Formula & Symmetry & Case & Method & Energy to give off solid S [eV per S atom] & Mass that the first step gives off as S [%] \\
\hline
orthorhombic InS & Pnnm, #58 & species: S & HSE06+D3 & 1.32 & 21.8 \\